Calculated properties

Calculations on one HF molecule in GeS2 with an amorphous structure with transition-state theory on r2SCAN+rVV10 (remark: not checked against measurements; a learned potential made the glass; may hold only below about 10^4 Pa; uncertain by an order of magnitude or more; a real film may be far more permeable) yield a log10 of the permeability in mol/(m s Pa) (dilute gas, 25 °C, median over 5 cells) of -13.5.
With transition-state theory on r2SCAN on r2SCAN+rVV10 geometries, we obtain for one N2 molecule in amorphous TiO2 (remark: not checked against measurements; a learned potential made the glass; uncertain by an order of magnitude or more; a real film may be far more permeable; in some cells the gas only turns or shifts at the saddle, or the barrier is only a lower bound for its path, or a lower path may be missing, or one of the path's saddles is unconfirmed, so the barrier may be too low) a log10 of the permeability in mol/(m s Pa) (dilute gas, 25 °C, median over 5 cells) of -90.4, a log10 of the permeability in mol/(m s Pa) (dilute gas, 200 °C, median over 5 cells) of -62.8 and a log10 of the permeability in mol/(m s Pa) (dilute gas, 400 °C, median over 5 cells) of -48.8.
With transition-state theory on r2SCAN+rVV10, we obtain for one H2 molecule in amorphous WO3 (at one cell's bottleneck, centred 3.05 Å from the nearest atom of the undisturbed glass, closest contact H to O 3.07 Å) (remark: not checked against measurements; a learned potential made the glass; its cells are open ones, with large voids; may be far too high, as there is hardly a barrier; a lower path may be missing; the top is approximate, as no saddle converged; uncertain by an order of magnitude or more; a real film may be far more permeable) a log10 of the permeability in mol/(m s Pa) (that cell's, dilute gas, 25 °C) of -11.2, a log10 of the permeability in mol/(m s Pa) (that cell's, dilute gas, 200 °C) of -11.2 and a log10 of the permeability in mol/(m s Pa) (that cell's, dilute gas, 400 °C) of -11.1.
Calculations on one Xe atom in a-Si:H with C_H = 10 at.% (simulation cell: H12Si108) (one amorphous cell, at the diffusion path's bottleneck, nearest atom 1.38 Å from its center in the gas-free matrix, minimum penetrant–matrix distance Xe–Si 2.67 Å) with transition-state theory on r2SCAN+rVV10 (remark: not checked against measurements; a learned potential made the glass; bonds of the glass change; what the saddle joins is unconfirmed; the barrier is only a lower bound for its path; another electronic state may be lower; a lower path may be missing; uncertain by an order of magnitude or more; a real film may be far more permeable) yield a log10 of the permeability in mol/(m s Pa) (that cell's, dilute gas, 25 °C) of -121.9, a log10 of the permeability in mol/(m s Pa) (that cell's, dilute gas, 200 °C) of -82.2 and a log10 of the permeability in mol/(m s Pa) (that cell's, dilute gas, 400 °C) of -62.1.
Calculations on one Kr atom in La2Si2O7 with an amorphous structure with transition-state theory on r2SCAN on r2SCAN+rVV10 geometries (remark: not checked against measurements; a learned potential made the glass; uncertain by an order of magnitude or more; a real film may be far more permeable; in some cells a lower path may be missing, or the top is approximate, as no saddle converged, or what the saddle joins is unconfirmed, or one of the path's saddles is unconfirmed, so the barrier may be too low, or the energy may include a settling of the glass, or the gas only turns or shifts at the saddle) yield a log10 of the permeability in mol/(m s Pa) (dilute gas, 25 °C, median over 5 cells) of -77.8, a log10 of the permeability in mol/(m s Pa) (dilute gas, 200 °C, median over 5 cells) of -54.4, a log10 of the permeability in mol/(m s Pa) (dilute gas, 400 °C, median over 5 cells) of -42.5 and a log10 of the permeability in mol/(m s Pa) (dilute gas, 900 °C, median over 5 cells) of -30.5.
Calculations on one HCl molecule in normal-density amorphous SiO2 generated by bond switching with transition-state theory on r2SCAN on r2SCAN+rVV10 geometries (remark: not checked against measurements; the glass is a bond-switching model; may hold only below about 10^5 Pa; uncertain by an order of magnitude or more; a real film may be far more permeable; in some cells the gas only turns or shifts at the saddle, or the top is approximate, as no saddle converged) yield a log10 of the permeability in mol/(m s Pa) (dilute gas, 25 °C, median over 5 cells) of -38.5.
With transition-state theory on r2SCAN+rVV10, we obtain for one Ne atom in ZrSiO4 with an amorphous structure (at one cell's bottleneck, in a ring of 5 Zr and 5 O atoms, centred 1.6 Å from the nearest atom of the undisturbed glass, closest contact Ne to O 2.31 Å) (remark: not checked against measurements; a learned potential made the glass; bonds of the glass change; uncertain by an order of magnitude or more; a real film may be far more permeable) a log10 of the permeability in mol/(m s Pa) (that cell's, dilute gas, 25 °C) of -26.4, a log10 of the permeability in mol/(m s Pa) (that cell's, dilute gas, 200 °C) of -21.8, a log10 of the permeability in mol/(m s Pa) (that cell's, dilute gas, 400 °C) of -19.4 and a log10 of the permeability in mol/(m s Pa) (that cell's, dilute gas, 900 °C) of -17.0.
With transition-state theory on r2SCAN+rVV10, we obtain for one Ne atom in amorphous Sc2O3 (at one cell's bottleneck, in a ring of 4 Sc and 4 O atoms, centred 1.54 Å from the nearest atom of the undisturbed glass, closest contact Ne to Sc 2.23 Å) (remark: not checked against measurements; a learned potential made the glass; bonds of the glass change; uncertain by an order of magnitude or more; a real film may be far more permeable) a log10 of the permeability in mol/(m s Pa) (that cell's, dilute gas, 25 °C) of -55.6, a log10 of the permeability in mol/(m s Pa) (that cell's, dilute gas, 200 °C) of -40.2 and a log10 of the permeability in mol/(m s Pa) (that cell's, dilute gas, 400 °C) of -32.5.